Simulation summary

At the PBEsol level, Cs2PdF6 (Fm-3m) shows a modulus of rigidity (Hill average) of 7.13 GPa, a Young's modulus E in the Hill approximation of 18.81 GPa, a C11 of 26.78 GPa, a C12 of 12.53 GPa and a C44 of 7.14 GPa. At the r²SCAN level, TiFeIrIn (F-43m) (remark: doubtful: the gap is so narrow that the bands may be crossed or inverted) shows a theoretical minimum direct energy gap of 0.098 eV. At the r²SCAN+D3(BJ) level, MgPb2I6 (C2/m) shows a length of lattice vector a of 16.25 Å, a b-axis lattice constant of 4.404 Å, a cell parameter along the c axis of 10.52 Å, a theoretical density of 5.447 g/cm^3, a ⟨d_NN⟩ of 3.067 Å and a β (conventional cell) of 103.5 °. According to SG4, Mg3Cu2In (P4/mmm) has an enthalpy of formation of -0.1 eV/atom. According to N12, CaAuB (P-6m2) has an enthalpy of formation of 0.0 eV/atom. At the GFN1-xTB (tight binding) level, B4P3Sb (Amm2) (+1.5% uniaxial strain along [001]) shows a V/N of 13 A^3/atom. At the PBEsol level, SrCa2As2P (Amm2) shows a theoretical band gap E_g of 0.0 eV. According to r²SCAN, LiCaBN2 (I-4m2) (remark: doubtful) has a directional harmonic mean hole mass ⟨1/m_h*⟩⁻¹ of 3.414 mₑ. At the r²SCAN level, MgZn2Al2O6 (R3m) shows a minimum optical phonon frequency ω_min at the Γ point (imaginary modes negative) of 72.67 cm-1, a one-third of the trace of the high-frequency dielectric tensor of 3.340, a directionally averaged long-wavelength refractive index of 1.827 and a double refraction (n_e − n_o) of 0.009. According to MACE-MPA-0 (machine-learned potential), Ba2LaHfO6 (C2/m) has an enthalpy of formation of -3.1 eV/atom. At the PET-OMat-S (machine-learned potential) level, CuBi2MnO6 (C2/m) (remark: not the ground state) shows a modulus of rigidity (Hill average) of 33.28 GPa, a Young's modulus E in the Hill approximation of 89.93 GPa, a Poisson's ratio (Voigt–Reuss–Hill average) of 0.351, an aggregate compressional wave velocity V_P of 4.189 km/s, an aggregate shear-wave velocity V_S of 2.007 km/s and a θ_D from elastic constants of 287.9 K. At the PET-OMat-S+D3(BJ) (machine-learned potential) level, Sc3InN4 (Pmmm) (-2.4% biaxial strain in the (010) plane) shows a minimum optical phonon frequency ω_min at the Γ point (imaginary modes negative) of 151.4 cm-1.